r2SCAN gives BaCaZn<sub>2</sub>Sn<sub>2</sub> [Imm2, #44] (remark: doubtful: it includes the strain energy of another functional's geometry) an E<sub>mix</sub> (ref. BaZnSn and CaZnSn, both P63/mmc) of 27.57 meV per atom.

r2SCAN gives Ba<sub>3</sub>CaZn<sub>4</sub>Sn<sub>4</sub> [C2/m, #12] (remark: doubtful: it includes the strain energy of another functional's geometry) an E<sub>mix</sub> (ref. BaZnSn and CaZnSn, both P63/mmc) of 14.26 meV per atom.